HfPdAgAl (space group P-43m) was studied in revTPSS (remark: doubtful: it includes the strain energy of another functional's geometry), where its ΔEf equals -0.48 eV per atom.
HfZrW4 (space group F-43m) (on the lattice of HfZrCo4) was studied in HSE12s+SOC, where its calculated band-gap energy equals 0.00 eV.
Sr₂AuIn (space group Amm2) was studied in HSE06, where its calculated band-gap energy equals 0.00 eV.
Hf2MoGe2 (space group P4/mbm) was studied in r2SCAN, where its cell volume per atom equals 17.4 A^3/atom.